Computed values

compound  space group  functional  remark  result
In4Te3Se  P2/c  r2SCAN+rVV10  -  stiffness matrix element C11 70.2 GPa; stiffness matrix element C12 41.6 GPa; stiffness matrix element C13 42.0 GPa; stiffness matrix element C22 72.3 GPa; stiffness matrix element C23 43.9 GPa; stiffness matrix element C33 70.1 GPa
C5H10BrN3O  P-1  r2SCAN+rVV10  -  stiffness matrix element C45 0.4 GPa; stiffness matrix element C46 0.3 GPa; stiffness matrix element C56 -0.2 GPa
Sr2CaPtO6  P21/c  DFT (r2SCAN)  -  stiffness matrix element C44 54.7 GPa; stiffness matrix element C55 45.8 GPa; stiffness matrix element C66 66.8 GPa; stiffness matrix element C15 -4.7 GPa; stiffness matrix element C25 3.3 GPa; stiffness matrix element C35 -3.5 GPa
RhPd2Cu  P4/mmm  DFT (r2SCAN)  -  stiffness matrix element C11 311 GPa; stiffness matrix element C12 112 GPa; stiffness matrix element C13 165 GPa; stiffness matrix element C33 240 GPa; stiffness matrix element C44 113 GPa; stiffness matrix element C66 64.7 GPa
Sr4Pt2Ag  R-3m  DFT (r2SCAN)  -  stiffness matrix element C11 59.3 GPa; stiffness matrix element C12 30.1 GPa; stiffness matrix element C13 31.6 GPa; stiffness matrix element C33 55.8 GPa; stiffness matrix element C44 21.5 GPa; stiffness matrix element C14 5.4 GPa
HfZrNbAu  P4mm  DFT (r2SCAN)  -  stiffness matrix element C11 169 GPa; stiffness matrix element C12 146 GPa; stiffness matrix element C13 114 GPa; stiffness matrix element C33 164 GPa; stiffness matrix element C44 63.7 GPa; stiffness matrix element C66 49.6 GPa
CuGaGeS4  I-4  DFT (r2SCAN)  -  stiffness matrix element C11 78.9 GPa; stiffness matrix element C12 35.7 GPa; stiffness matrix element C13 39.6 GPa; stiffness matrix element C33 85.1 GPa; stiffness matrix element C44 44.5 GPa; stiffness matrix element C66 47.8 GPa
RuCuZn4  C2/m  DFT (r2SCAN)  -  stiffness matrix element C11 200 GPa; stiffness matrix element C12 90.8 GPa; stiffness matrix element C13 123 GPa; stiffness matrix element C22 249 GPa; stiffness matrix element C23 122 GPa; stiffness matrix element C33 196 GPa
C12H9GdN2O8  Cc  r2SCAN+rVV10  -  stiffness matrix element C11 40.3 GPa; stiffness matrix element C12 17.7 GPa; stiffness matrix element C13 19.8 GPa; stiffness matrix element C22 52.5 GPa; stiffness matrix element C23 22.9 GPa; stiffness matrix element C33 28.9 GPa
C14H14CuN4O8  P-1  r2SCAN+rVV10  -  stiffness matrix element C45 2.3 GPa; stiffness matrix element C46 -0.4 GPa; stiffness matrix element C56 -1.2 GPa
Y3Au2Ga9  Immm  DFT (r2SCAN)  -  stiffness matrix element C11 148 GPa; stiffness matrix element C12 72.5 GPa; stiffness matrix element C13 55.4 GPa; stiffness matrix element C22 122 GPa; stiffness matrix element C23 60.3 GPa; stiffness matrix element C33 165 GPa
C6H4Cl2CuN2  P21/c  r2SCAN+rVV10  -  stiffness matrix element C46 2.4 GPa
CaZrCu4Al2  P-6m2  DFT (r2SCAN)  -  stiffness matrix element C11 189 GPa; stiffness matrix element C12 61.6 GPa; stiffness matrix element C13 44.5 GPa; stiffness matrix element C33 98.0 GPa; stiffness matrix element C44 39.0 GPa
CdZnSe2  I-42d  r2SCAN+rVV10  -  stiffness matrix element C11 78.4 GPa; stiffness matrix element C12 52.8 GPa; stiffness matrix element C13 52.3 GPa; stiffness matrix element C33 74.2 GPa; stiffness matrix element C44 30.0 GPa; stiffness matrix element C66 29.6 GPa
C12H15N3O  P-1  r2SCAN+rVV10  -  stiffness matrix element C24 2.8 GPa; stiffness matrix element C25 1.0 GPa; stiffness matrix element C26 3.7 GPa; stiffness matrix element C34 -0.1 GPa; stiffness matrix element C35 0.2 GPa; stiffness matrix element C36 -0.1 GPa
C4H8Cl2CuN2O4  C2/c  r2SCAN+rVV10  -  stiffness matrix element C11 42.2 GPa; stiffness matrix element C12 19.0 GPa; stiffness matrix element C13 16.3 GPa; stiffness matrix element C22 43.9 GPa; stiffness matrix element C23 18.0 GPa; stiffness matrix element C33 28.5 GPa
La3Ag11  Immm  DFT (r2SCAN)  -  stiffness matrix element C11 112 GPa; stiffness matrix element C12 67.9 GPa; stiffness matrix element C13 59.9 GPa; stiffness matrix element C22 101 GPa; stiffness matrix element C23 66.6 GPa; stiffness matrix element C33 94.8 GPa
dolomite-type MgSn(BO3)2  -  DFT (r2SCAN)  -  stiffness matrix element C15 8.1 GPa
Ba2Cd2As3  C2/m  r2SCAN+rVV10  -  stiffness matrix element C46 -2.6 GPa
MgCdGe2P4  I-4  DFT (r2SCAN)  -  stiffness matrix element C11 112 GPa; stiffness matrix element C12 53.1 GPa; stiffness matrix element C13 58.0 GPa; stiffness matrix element C33 93.8 GPa; stiffness matrix element C44 51.0 GPa; stiffness matrix element C66 46.3 GPa
TiCuSi2  P4/nmm  DFT (r2SCAN)  -  stiffness matrix element C11 255 GPa; stiffness matrix element C12 114 GPa; stiffness matrix element C13 82.8 GPa; stiffness matrix element C33 209 GPa; stiffness matrix element C44 120 GPa; stiffness matrix element C66 125 GPa
BaSc2(P2O7)2  P-1  DFT (r2SCAN)  -  stiffness matrix element C45 -1.2 GPa; stiffness matrix element C46 1.7 GPa; stiffness matrix element C56 -3.3 GPa
Ti5NbC3  C2/m  DFT (r2SCAN)  -  stiffness matrix element C11 383 GPa; stiffness matrix element C12 93.9 GPa; stiffness matrix element C13 149 GPa; stiffness matrix element C22 381 GPa; stiffness matrix element C23 97.4 GPa; stiffness matrix element C33 381 GPa
Y3MgIr2PdZn2  Amm2  DFT (r2SCAN)  -  stiffness matrix element C44 33.9 GPa; stiffness matrix element C55 48.5 GPa; stiffness matrix element C66 50.3 GPa
Hf4N3  C2/m  DFT (r2SCAN)  -  stiffness matrix element C44 160 GPa; stiffness matrix element C55 133 GPa; stiffness matrix element C66 130 GPa; stiffness matrix element C15 2.6 GPa; stiffness matrix element C25 12.3 GPa; stiffness matrix element C35 -5.3 GPa
Ba8AuIn2  C2/m  DFT (r2SCAN)  -  stiffness matrix element C11 23.4 GPa; stiffness matrix element C12 12.5 GPa; stiffness matrix element C13 9.0 GPa; stiffness matrix element C22 29.7 GPa; stiffness matrix element C23 10.9 GPa; stiffness matrix element C33 24.7 GPa
TiRh6Zn5  Cmmm  DFT (r2SCAN)  -  stiffness matrix element C11 325 GPa; stiffness matrix element C12 114 GPa; stiffness matrix element C13 161 GPa; stiffness matrix element C22 329 GPa; stiffness matrix element C23 160 GPa; stiffness matrix element C33 280 GPa
Na2Yb2B2TeO10  P21/c  DFT (r2SCAN)  -  stiffness matrix element C44 46.3 GPa; stiffness matrix element C55 46.6 GPa; stiffness matrix element C66 50.5 GPa; stiffness matrix element C15 -3.3 GPa; stiffness matrix element C25 9.0 GPa; stiffness matrix element C35 -32.9 GPa
MgPd5In2  I4/mmm  DFT (r2SCAN)  elastically unstable  stiffness matrix element C11 226 GPa; stiffness matrix element C12 55.3 GPa; stiffness matrix element C13 117 GPa; stiffness matrix element C33 192 GPa; stiffness matrix element C44 62.4 GPa; stiffness matrix element C66 -7.4 GPa
MoSb2Se  P21/c  DFT (r2SCAN)  -  stiffness matrix element C11 124 GPa; stiffness matrix element C12 43.2 GPa; stiffness matrix element C13 14.8 GPa; stiffness matrix element C22 91.1 GPa; stiffness matrix element C23 21.4 GPa; stiffness matrix element C33 77.8 GPa
Mg14ZnNiO16  P4/mmm  r2SCAN+U  -  stiffness matrix element C11 311 GPa; stiffness matrix element C12 102 GPa; stiffness matrix element C13 100 GPa; stiffness matrix element C33 312 GPa; stiffness matrix element C44 147 GPa; stiffness matrix element C66 148 GPa
Y2CoIrB2N2  P-4m2  DFT (r2SCAN)  -  stiffness matrix element C11 328 GPa; stiffness matrix element C12 153 GPa; stiffness matrix element C13 144 GPa; stiffness matrix element C33 403 GPa; stiffness matrix element C44 115 GPa; stiffness matrix element C66 143 GPa